r2SCAN run on LaPtSi2 in Cmcm, (001) surface, ending in LaPtSi2 over LaPtSi2 finished: γ_surf = 1.23 J/m2
r2SCAN run on (011) In5Ba5O12 surface in P-1, terminated by a half layer of In, with BaO2, In and O beneath finished: γ_surf = 0.67 J/m2
r2SCAN+U run on MgCo2(PO4)2 in P21/c, (010) surface, ending in half a plane of Mg over O finished: γ_surf = 0.98 J/m2
r2SCAN run on (001) PdErP surface in Pnma, Pd-terminated, with P beneath finished: γ_surf = 1.45 J/m2
r2SCAN run on (110) CoSbS surface in P213, terminated by a half layer of S, with Co beneath finished: γ_surf = 1.26 J/m2
r2SCAN+rVV10 run on (101) GeVTe3 surface in P-1, Te-terminated, with Ge beneath finished: γ_surf = 0.40 J/m2
r2SCAN run on (110) Cs surface in Fm-3m, Cs-terminated, with Cs beneath finished: γ_surf = 0.08 J/m2
r2SCAN+U+rVV10 run on (100) C14H28CoN2O12 surface in P-1, H-terminated, with C beneath finished: γ_surf = 0.62 J/m2
r2SCAN run on (01-12) OsCa3LiO6 surface in R-3c, terminated by a half layer of LiCa, with O beneath finished: γ_surf = 1.18 J/m2
r2SCAN run on (100) Ni4Co5 surface in I4/mmm, terminated by a half layer of CoNi2, with Co2Ni beneath finished: γ_surf = 2.66 J/m2
r2SCAN run on BaOs2P2 in I4/mmm, (101) surface, ending in P over Os finished: γ_surf = 1.57 J/m2
r2SCAN run on (31-1) Cu2BiBa2S5 surface in C2/m, Cu-terminated, with Ba beneath finished: γ_surf = 0.34 J/m2
r2SCAN run on Y4Ag3Au in P4/mmm, (100) surface, ending in half a plane of Y over Ag3Au finished: γ_surf = 1.43 J/m2
r2SCAN run on (100) CuHfSi2 surface in P4/nmm, CuHfSi2-terminated, with CuHfSi2 beneath finished: γ_surf = 2.09 J/m2
r2SCAN run on (0001) Sn3Zr5Si surface in P63/mcm, terminated by a half layer of Zr2Si, with Zr3Sn3 beneath finished: γ_surf = 1.71 J/m2
r2SCAN run on (001) SnCrO4 surface in P21/c, O-terminated, with O and CrSn beneath finished: γ_surf = 1.44 J/m2
r2SCAN run on (110) InPt4Eu surface in F-43m, terminated by a half layer of Pt, with EuPt2In beneath finished: γ_surf = 1.29 J/m2
r2SCAN run on (10-2) HfSe2O6 surface in P21/c, terminated by a half layer of HfSe2, with O beneath finished: γ_surf = 0.62 J/m2
r2SCAN+rVV10 run on (110) In2Ca3As4 surface in Pnnm, As-terminated, with In, Ca and As beneath finished: γ_surf = 0.82 J/m2
r2SCAN+rVV10 run on (100) Al4InAgTe8 surface in C2, terminated by Te (out of AlTe2), with AlTe (out of AlTe2) and Te beneath finished: γ_surf = 0.48 J/m2
r2SCAN+rVV10 run on cubic BaCl2 in Fm-3m, (110) surface, ending in BaCl2 over BaCl2 finished: γ_surf = 0.39 J/m2
r2SCAN run on (110) PtLa surface in Cmcm, Pt-terminated, with La beneath finished: γ_surf = 1.07 J/m2
r2SCAN run on (101) Zr2Sb surface in I4/mmm, terminated by a half layer of Zr, with Zr and Sb beneath finished: γ_surf = 1.67 J/m2
r2SCAN run on (10-2) CuTi2O10P2 surface in P21/c, O-terminated, with Ti beneath finished: γ_surf = 0.85 J/m2
r2SCAN run on (103) ThSiSe surface in I4/mmm, terminated by a half layer of Si, with Se beneath finished: γ_surf = 1.16 J/m2
r2SCAN+rVV10 run on (101) MoRb2S4 surface in Pnma, Rb-terminated, with 2 S, S, Mo, Rb, RbS2 and S beneath finished: γ_surf = 0.30 J/m2
r2SCAN run on BaMn2P2 in I4/mmm, (001) surface, ending in half a plane of Ba over P (remark: The ionisation energy lies outside the usual range, so it may be wrong) finished: γ_surf = 0.70 J/m2
r2SCAN run on (311) Sn2Rh surface in Cmce, Sn-terminated, with 2 Sn beneath finished: γ_surf = 0.97 J/m2
r2SCAN+rVV10 run on Rb3BAs2 in C2/c, (001) surface, ending in Rb over As finished: γ_surf = 0.32 J/m2
r2SCAN+U run on (010) MnSiO3 surface in Pbcn, MnO2-terminated, with Mn beneath finished: γ_surf = 0.92 J/m2
r2SCAN run on (110) Mg4P6N12Se surface in I-43m, terminated by a half layer of P, with 2 N beneath finished: γ_surf = 2.52 J/m2
r2SCAN run on NaGe6As6 in C2/m, (001) surface, ending in half a plane of Na over As finished: γ_surf = 0.15 J/m2